DFT results

Sr2Ti6O11N2 (Cm) | r2SCAN | mean Bader charge (Sr): 1.67 e | mean Bader charge (Ti): 2.26 e | mean Bader charge (O): -1.26 e | mean Bader charge (N): -1.51 e
La3MgC (C2/m) | r2SCAN | mean Bader charge (La): 0.93 e | mean Bader charge (Mg): -0.81 e | mean Bader charge (C): -1.98 e
C₈H₉ClO₂ (Pnma, #62) | r2SCAN+rVV10 | mean Bader charge (C): 0.25 e | mean Bader charge (H): 0.07 e | mean Bader charge (O): -1.16 e | mean Bader charge (Cl): -0.27 e
RhRu₃Sc₄ (I4/mmm, #139) | r2SCAN | mean Bader charge (Sc): 1.50 e | mean Bader charge (Ru): -1.49 e | mean Bader charge (Rh): -1.52 e